First-principles data

Within RPA@r²SCAN, CrSnGe in I4mm is found to have an energy of mixing from CrSn2 and CrGe2 in the I4/mmm structure of 17.18 meV/atom. ordered CrSn0.5Ge1.5 in #38 was studied in DFT-LDA (remark: doubtful: it includes the strain energy of another functional's geometry), where its energy of mixing from CrSn2 and CrGe2 in the I4/mmm structure equals 53.67 meV/atom.